Calculated properties

monoclinic GeSi<sub>5</sub>N<sub>8</sub> [Pm] by r²SCAN -> lowest Γ-point phonon frequency excluding acoustic modes (imaginary reported as negative) 161.0 1/cm, direction-averaged optical dielectric constant 4.117, direction-averaged n(0) 2.029
orthorhombic Cd<sub>4</sub>S<sub>3</sub>Se [Pmm2] by Stillinger-Weber (force field) -> lowest Γ-point phonon frequency excluding acoustic modes (imaginary reported as negative) 86.25 1/cm
rhombohedral rubidium lutetium selenide (RbLuSe<sub>2</sub>) [R-3m] by GGA-PBE -> lowest Γ-point phonon frequency excluding acoustic modes (imaginary reported as negative) 63.09 1/cm
trigonal ZnAl<sub>2</sub> intermetallic [P-3m1], -1% biaxial strain in the (0001) plane by r²SCAN (remark: doubtful: the k-mesh, or the interpolation on it, may be too coarse) -> lowest Γ-point phonon frequency excluding acoustic modes (imaginary reported as negative) 98.82 1/cm